DFT results

| compound | case | theory | remark | stretched Ti-C bond length in the TS geometry (bond breaking) [Å] | ν$_{imag}$ of the transition state (magnitude, slab frozen) [cm⁻¹] | transition-state net Bader charge of the adsorbate [e] | ZPE difference between transition state and initial state [eV] |
|---|---|---|---|---|---|---|---|
| the reaction TiCpCl3* → TiCl3* + (Cp)* on Al-terminated Al3Ti(110) precovered with 17.1 Al per nm² | 1.4 nm² cell | rev-vdW-DF2 | the barrier may be too high, as the path starts above the reactants' lowest state; DFT didn't follow the whole path | 2.18 | 41 | -0.75 | -0.08 |